Simulation summary

Crystal; System; Theory; Remark; Monolayer thickness (from the uncoated surface's top atom to the molecules', not counting H) [Å]
pristine Co(0001); ordered monolayer of the sulfonic acid C6H6O3S (R-SO3H → RSO3* + ½ H2, R = phenyl), 4.76 molecules per nm², 2 per cell; rev-vdW-DF2; this kind of calculation missed its lab check; 7.0
4H-SiC(0001), with one OH on each top Si atom; ordered monolayer of the silanetriol C6H8O3Si (O-H* + R-Si(OH)3 → O-Si(OH)2R* + H2O, R = phenyl), 3.49 molecules per nm², 2 per cell; rev-vdW-DF2; "this kind of calculation missed its lab check; on the hexagonally stacked one of this polytype's two terraces; the silanes aren't cross-linked"; 5.2
bare Ni(111); ordered monolayer of the carboxylic acid C13H23F3O2 (R-COOH → RCOO* + ½ H2, R = 12,12,12-trifluorododecyl), 3.85 molecules per nm², 1 per cell; rev-vdW-DF2; this kind of calculation missed its lab check; 14.2
pristine Pt(111); ordered monolayer of the phosphonic acid C12H24F3O3P (R-PO(OH)2 → RPO3H* + ½ H2, R = 12,12,12-trifluorododecyl), 5 molecules per nm², 1 per cell; rev-vdW-DF2; "this kind of calculation missed its lab check; includes a rearrangement of the surface"; 17.7
unpassivated (110) face of rutile-structured SnO2; ordered monolayer of the thiol C6H6S (R-SH → RS* + H*, R = phenyl, H* on a surface anion), 4.66 molecules per nm², 2 per cell; rev-vdW-DF2; "this kind of calculation missed its lab check; sensitive to the slab's thickness"; 4.9
clean RuO2(110) surface; ordered monolayer of the phosphonic acid C18H39O3P (R-PO(OH)2 → RPO3H* + H*, R = octadecyl, H* on a surface anion), 3.4 molecules per nm², 2 per cell; rev-vdW-DF2; "this kind of calculation missed its lab check; r2SCAN+rVV10's magnetism here may be an artefact; a proton has passed between the heads, so the equation gives their average form; without spin, though the layer may be magnetic"; 15.9
bare Ir(111); ordered monolayer of the thiol C12H10S (R-SH → RS* + ½ H2, R = biphenyl-4-yl), 3.93 molecules per nm², 2 per cell; rev-vdW-DF2; this kind of calculation missed its lab check; 9.3
clean (001) surface of monoclinic ZrO2; ordered monolayer of the thiol C6H6S (R-SH → RS* + H*, R = phenyl, H* on a surface anion), 3.73 molecules per nm², 1 per cell; rev-vdW-DF2; this kind of calculation missed its lab check; 4.4
bare (010) facet of the β polymorph of Ga2O3; ordered monolayer of C6H6O (R-OH → RO* + H*, R = phenyl, H* on a surface anion), 1.46 molecules per nm², 1 per cell; rev-vdW-DF2; "this kind of calculation missed its lab check; includes a rearrangement of the surface"; 4.3
bare Al(111); ordered monolayer of the sulfonic acid C8H18O3S (R-SO3H → RSO3* + ½ H2, R = octyl), 4.84 molecules per nm², 1 per cell; rev-vdW-DF2; this kind of calculation missed its lab check; 11.5
α-quartz SiO2(10-10) with 7.6 vicinal silanols per nm²; ordered monolayer of the silanetriol C10H7F17O3Si (O-H* + R-Si(OH)3 → O-Si(OH)2R* + H2O, R = 1H,1H,2H,2H-perfluorodecyl), 3.82 molecules per nm², 1 per cell; rev-vdW-DF2; "this kind of calculation missed its lab check; the silanes aren't cross-linked"; 15.0
bare wurtzite ZnO(10-10); ordered monolayer of the thiol C6HF5S (R-SH → RS* + H*, R = pentafluorophenyl, H* on a surface anion), 2.98 molecules per nm², 1 per cell; rev-vdW-DF2; this kind of calculation missed its lab check; 6.1